DFT results

Sc4TaC4(1 3 1) surface [C2/m]; DFT (r2SCAN); workfunction: 3.08 eV
Ni3Pt2In2Ga8 [R-3m], (0001) surface, no spin; DFT (r2SCAN); workfunction: 3.93 eV
dichromium carbide(1 0 0) surface [Pnnm]; DFT (r2SCAN); workfunction: 3.72 eV
nickeline (nickel arsenide) [P6_3/mmc], (11-24) face, non-spin-polarized; DFT (PBEsol); workfunction: 4.93 eV
NiWN2(0001) surface [P6_3/mmc]; DFT (r2SCAN); workfunction: 4.81 eV
Hf3Pt [Pm-3n], (310) surface; DFT (r2SCAN); workfunction: 3.63 eV
Hf2AlC MAX phase [P63/mmc], (10-10) surface; DFT (r2SCAN); workfunction: 3.89 eV
HfNi3 [Pm-3m], (111) surface, no spin; DFT (r2SCAN); workfunction: 4.68 eV